Computed values

Compound & Case & Theory & Remark & Result \\
\hline
α-cristobalite SiO$_{2}$(101) with 4.9 single Si-OH groups per nm² & reaction O-SiMe3* + BCl3 → O-BCl2* + SiMe3Cl (inhibitor's displacement; following O-H* + SiMe3(NMe2) → O-SiMe3* + HNMe2; the grafted Si is bonded to one O of the surface), periodic surface cell, 1.63 nm² & ωB97M-V//r2SCAN+rVV10 & not checked against measurements & transition-state energy relative to the adsorbed state 1.74 eV; E$_{TS}$ − E(separated reactants) 1.05 eV; reverse barrier height with respect to the products in their adsorbed state 1.96 eV; overall barrier height, largest energy difference between any state and a later, higher one, counting desorption 1.74 eV \\
Si(100)-(2×1) with two Cl per dimer, one on each dimer atom & reaction Cl* + Si2H6 → SiH3* + SiH3Cl, simulation cell cross-section 1.18 nm² & HSE06-D3(BJ)//r2SCAN+rVV10 & r2SCAN+rVV10 missed its lab check on barriers; a higher saddle may lie on the way; a lower, reacted state exists; the saddle covers only part of the step & ΔE‡ (from the adsorbed state) 2.33 eV \\